First-principles data

crystal; space group; system; method; remark; result
BaPdGe2; R-3m; (11-20) slab, t_film = 4.3 Å; r2SCAN+SOC; doubtful: it includes the strain energy of another functional's geometry; surface energy 0.8 J/m²
BiTaO4; P-1; -; DFT (r2SCAN); -; formation energy -2.4 eV per atom